CsYV2O7 (Pmc21)
functional: PBE+U
theoretical gap between filled and empty bands at the mesh's k-points, which can be wider than the band gap (0 if under 0.1 eV): 2.05 eV

LaYAl2O6 (R32)
functional: HSE06@PBE
theoretical band gap: 6.68 eV

Al4P3As (R3m), +1.5% [0001]/[11-20] shear strain
functional: PBE+D3(BJ)
hole mass (harmonic mean over directions): 0.348 m_e
energy relative to the unstrained cell: 0.602 meV/atom
shear stress: 0.615 GPa

Cd2SeTe (R3m), under biaxial strain of +1% in the (0001) plane
functional: HSE06@PBE
theoretical band gap: 0.80 eV

In8PAs7 (Pm)
functional: PET-OMAD-S (machine-learned potential)
remark: without LO-TO splitting
highest zone-center phonon frequency: 304 cm-1

MgGeN2 (P3m1)
functional: PET-OMat-S (machine-learned potential)
elastic constant C44: 56.97 GPa

SnGeSi2N4 (I-4)
functional: revTPSS
theoretical band gap: 0.00 eV

AuCdIn8 (C222)
functional: PET-OMAD-S (machine-learned potential)
formation energy: -0.04 eV/atom